TPSS predicts that a sheet of InS has a CBM effective mass of 0.26 mₑ. HSEsol gives monoclinic Mg2InVO6 (Cc, no. 9) (+3% isotropic strain within the (001) plane) a calculated energy gap of 3.2 eV. DFT-PBE predicts that orthorhombic Ta2MoSe8 (Cmmm, no. 65) has a density of electronic states g(E) within roughly 0.4 eV on either side of the Fermi level of 0.584 states/eV per atom. rSCAN gives B1 TiC a ΔHf of -1.0 eV atom⁻¹. When TiC (Fm-3m) is measured, the formation enthalpy is -184.1 kJ/mol (NaCl type, 298 K). DFT-PBEsol gives CoSbS (P213) (-0.8% biaxial strain in the (001) plane) an energy difference ΔE with respect to the unstrained lattice of 2.194 meV per atom and a mean in-plane stress σ∥ (positive = tensile) of -2.703 GPa. DFT-HSE06 gives h-BN a calculated energy gap of 4.8 eV. In the lab, it shows a band gap of 6.1 eV (h-BN). MACE-MPA-0 (machine-learned potential) predicts that monoclinic PdNi7Si8 (Pm, no. 6) (-0.5% isotropic strain within the (010) plane) has a mean atomic volume of 12 Å³ per atom. DFT (LDA) gives rhombohedral PbZrS3 (R3m, no. 160) a ΔHf of -1.2 eV atom⁻¹.